With HSE, we obtain for the complex formed by substitutional nitrogen on the oxygen site and an interstitial hydrogen atom in rutile GeO2 in No. 136 (charge +1, spin 1/2, about Cs symmetry, nucleus: Ge with 5 O at 1.87 to 1.89 Å and 1 N at 1.95 Å, 1.95 Å from the atom with the most spin) a quadrupole coupling eQVzz/h of ⁷³Ge of -14.5 MHz, a field-gradient asymmetry η of 0.14, a net spin on the atom (in its Voronoi cell) of -0.007 electrons, a net s spin on the atom (in its PAW sphere) of -0.005 electrons and a net p spin on the atom (in its PAW sphere) of -0.009 electrons.